Calculated properties

HSE06 run on YCuGa5 (P4/mmm) finished: density of states within about 0.2 eV of the Fermi level = 0.317 states/eV per atom
r2SCAN run on Ga2AlBSb4 (P3m1), +2% biaxial strain in the (0001) plane finished: density of states within about 0.2 eV of the Fermi level = 0.040 states/eV per atom, energy relative to the unstrained cell = 8.569 meV/atom, mean in-plane stress, positive in tension = 2.528 GPa